formula & system & theory & Hirshfeld stockholder charge on the first product's rhodium atom [e] & distance between the newly bonded Cl and H atoms in the second product [Å] & Mayer's bond order for the new chlorine-hydrogen bond in the second-listed product & Hirshfeld charge of the chlorine atom in the second product [e] \\
\hline
gas-phase reaction Rh(Me-amd)(CO)2 + Cl → Rh(CH3NC(CH2)NCH3)(CO)2 + HCl & Me-amd: N,N'-dimethylacetamidinate & ωB97X-D3(BJ) & 0.22 & 1.28 & 0.99 & -0.13 \\